| compound | space group | system | method | surface formation energy [J m-2] |
|---|---|---|---|---|
| Nd3Tb3CrBiTe(21-30) | P-6 | - | r²SCAN | 0.86 |
| Nb2VTeSe8(001) | P21/m | - | r2SCAN+D4 | 0.24 |
| BeSiN2 | R32 | (01-11) surface | r²SCAN | 1.78 |
| Si2O3Se(001) | Ima2 | - | r²SCAN | 0.98 |
| TlNiO3 (thallium nickelate) | Pnma | (001) surface plane | r²SCAN | 1.15 |
| zavaritskite (bismuth oxide fluoride) | - | (101) surface plane | r²SCAN | 0.45 |
| MnRhB(112) | Pnma | - | r²SCAN | 1.93 |
| Co2CrGe | Fm-3m | (331) surface | r2SCAN+rVV10 | 2.72 |
| AgCo3Ru4O12 | Im-3 | (110) surface | r²SCAN | 1.47 |
| AlAsO4 (aluminium arsenate) | I-4 | (100) surface plane | r2SCAN+rVV10 | 1.07 |
| FeNiGe(001) | Cmcm | - | r²SCAN | 1.28 |
| V4AlC4(100) | I4/m | - | r²SCAN | 1.94 |
| Mn3PdF8(0001) | R-3 | - | r2SCAN+U | 0.56 |
| L10 CrPt(001) | P4/mmm | - | r²SCAN | 2.45 |
| Mg2VRh5B2 | P4/mbm | (110) surface | r²SCAN | 2.23 |
| V12Al3C8(0001) | P63/mcm | - | r²SCAN | 2.49 |
| ScTi3Mn4(310) | Im-3m | - | r²SCAN | 1.57 |
| OsGaAl(010) | Fdd2 | - | r²SCAN | 2.07 |
| LiAl(SeO4)2(001) | C2/m | - | r²SCAN | 0.28 |
| Pd3RhSe4(010) | P2/m | - | r²SCAN | 0.56 |
| Mo3Fe2C(210) | P4132 | - | r²SCAN | 2.80 |
| ordered K2Hg0.5Cd0.5As0.5P0.5(0001) | R3m | - | r²SCAN | 0.20 |
| Be4SiC3(10-14) | R-3m | - | r²SCAN | 1.36 |
| VMn2C | Pnma | (121) surface | r²SCAN | 2.28 |
| Cd3Cr9AsS15(001) | Pm | - | r²SCAN | 0.78 |
| ScTiTa2B8 | Pmmm | (112) surface | r²SCAN | 2.67 |
| FeNi3Ge3As(111) | Pm | - | r²SCAN | 1.30 |
| Ta2RuSi(110) | P42/n | - | r²SCAN | 2.36 |
| Na2HgGe(100) | Cmcm | - | r2SCAN+rVV10 | 0.45 |
| SrMg2Se4 | Immm | (105) surface | r2SCAN+rVV10 | 0.54 |
| NiPd2Zn | P4/mmm | (110) surface | r²SCAN | 1.48 |
| BaHgSnTe4(111) | Ama2 | - | r2SCAN+rVV10 | 0.39 |